Simulation summary

r2SCAN predicts that rhombohedral Ta4C3P (space group R-3m) has a formation energy of -0.7 eV/atom.
PBEsol gives Zn2BiSbO6 (space group R-3) a formation energy of -1.4 eV/atom.
PBEsol predicts that tetragonal SrCaMgGa7 (space group P-4m2) has a formation energy of -0.4 eV/atom.
MS-PBEl gives ScFeCr2O6 (space group R3) (remark: not the ground state; doubtful: it includes the strain energy of another functional's geometry) a formation energy of -2.2 eV/atom.
LDA predicts that orthorhombic WCo5 (space group Cmmm) (remark: doubtful: it includes the strain energy of another functional's geometry) has a formation energy of 0.0 eV/atom.
r2SCAN-L gives CoReAs2 (space group P63/mmc) a formation energy of 0.0 eV/atom.
r2SCAN predicts that trigonal Li2SnF6 (space group P312) has a formation energy of -3.0 eV/atom.
SevenNet-l3i5 (machine-learned potential) gives Mn3Si (space group Fm-3m) a formation energy of -0.4 eV/atom. In experiments on Mn3Si (Fm-3m), the formation enthalpy is -136.8 kJ/mol.
HSE06 predicts that orthorhombic ZrCrSb (space group Pnma) has a formation energy of -0.5 eV/atom.
r2SCAN predicts that monoclinic Ti3MoSi4 (space group Pm) has a formation energy of -0.7 eV/atom.
SevenNet-l3i5 (machine-learned potential) predicts that hexagonal Ti2WRuN4 (space group P-6m2) has a formation energy of -0.7 eV/atom.
SevenNet-0+D3(BJ) (machine-learned potential) gives rhombohedral MgCdHg2Se4 (space group R3m) (ordered, space group R3m, 30% unlike pairs) a formation energy of -0.5 eV/atom.